1. Heusler Co2MnSb (Fm-3m), at 1.5 GPa: SCAN+rVV10 cell volume per atom 13.1 Å^3/atom
2. Na4Br3Cl (Pm-3m): DFT-PBEsol cell volume per atom 25.2 Å^3/atom